scalar-relativistic r²SCAN predicts that an isolated Ti⁰–Cs⁰ atom pair (spin treatment: unrestricted, state: lowest found) has an expectation value of the S² operator with the atoms 1.3 Å apart of 8.76, an expectation value of the S² operator with the atoms 1.4 Å apart of 8.77, an expectation value of the S² operator with the atoms 1.5 Å apart of 8.76, an expectation value of the S² operator with the atoms 1.6 Å apart of 3.76, an expectation value of the S² operator with the atoms 1.8 Å apart of 3.77 and an expectation value of the S² operator with the atoms 2 Å apart of 3.79. scalar-relativistic r²SCAN gives an isolated O⁰–Te⁰ atom pair (spin treatment: unrestricted, state: lowest found) an expectation value of the S² operator with the atoms 0.5 Å apart of 2.01, an expectation value of the S² operator with the atoms 0.6 Å apart of 0.00, an expectation value of the S² operator with the atoms 0.7 Å apart of 0.00, an expectation value of the S² operator with the atoms 0.8 Å apart of 0.00, an expectation value of the S² operator with the atoms 0.9 Å apart of 2.01 and an expectation value of the S² operator with the atoms 1 Å apart of 2.01.